First-principles data

revPBE+D3(BJ) gives GaAl4BN6 (space group Cm) a theoretical band gap of 3.50 eV.

HSE06@PBE predicts that InGa3P4 (space group P3m1) has a theoretical band gap of 1.64 eV.

DFT (PBE) gives hcp Ru (space group P63/mmc) (at 12 GPa) a theoretical band gap of 0.00 eV. Experiment gives Ru (hexagonal, P63/mmc) at ambient pressure a band gap of 0 eV (a metal, no gap).

DFT (PBEsol) gives Ga2InLuO6 (space group R3) a theoretical band gap of 2.04 eV.

r2SCAN meta-GGA predicts that TaNbV3Mn (space group R3m) (+2% biaxial strain in the (0001) plane) has a theoretical band gap of 0.00 eV.

SCAN gives N3Nb2Ta4 (space group C2/m) a theoretical band gap of 0.00 eV.

rSCAN gives N3NbTaTi (space group C2/m) a theoretical band gap of 0.00 eV.

DFT (PBE) gives GeSi7 (space group Amm2) a theoretical band gap of 0.50 eV.

r2SCAN meta-GGA gives CdPdSi (space group Fmmm) (under 4.5 GPa) a theoretical band gap of 0.00 eV.

PBE+D3(BJ) predicts that HAsO3 (metaarsenic acid) (space group R-3) has a theoretical band gap of 2.74 eV.

HSE06@PBE predicts that GeN8Si5 (space group Pm) (+1.6% [100] uniaxial strain, lateral dimensions fixed) has a theoretical band gap of 5.32 eV.

HSE06 hybrid DFT gives a two-dimensional crystal of ClFe2P a theoretical band gap of 0.00 eV.

GW (G₀W₀@LDA) predicts that TlCaBr3 (thallium calcium bromide) (space group Pm-3m) (at the lattice parameters of CsCaBr3) has a theoretical band gap of 5.10 eV.

DFT (PBE) gives AgGa2Ti (space group Fm-3m) a theoretical band gap of 0.00 eV.

DFT (PBEsol) predicts that Cu3Se2 (space group Cmm2) (biaxially strained by -3.6% in the (001) plane) has a theoretical band gap of 0.00 eV.

r2SCAN+D3(BJ) gives GaInSSe (space group P-6m2) a theoretical band gap of 1.08 eV.